Calculated properties

Formula	System	Theory	Remark	Result
NiCp(NO) adsorbed on Al/Ni-terminated NiAl(110) precovered with 3.0 (Cp) per nm²	1.64 nm² cell	rev-vdW-DF2	-	shortest Ni_ads–Ni_surf distance 2.50 angstrom; shortest Ni–Al bond length between adsorbate and surface 2.61 angstrom; shortest N–Ni bond length between adsorbate and surface 1.89 angstrom; shortest N–Al bond length between adsorbate and surface 1.90 angstrom; shortest O–Al bond length between adsorbate and surface 1.85 angstrom; longest Ni-C bond length in the adsorbate 2.28 angstrom
Ni(CO)4/H-covered δ-Ni2Si(100) (b < a < c, Ni-terminated, 7.6 H/nm²)	1.05 nm² cell	rev-vdW-DF2	the layer rearranges into a higher form than its reference, and a lower one may exist; an adsorbed state may be short-lived; it may split as it lands	shortest Ni_ads–Ni_surf distance 2.50 angstrom; shortest C–Ni bond length between adsorbate and surface 1.84 angstrom; longest Ni-C bond length in the adsorbate 2.01 angstrom; longest C-O bond length in the adsorbate 1.17 angstrom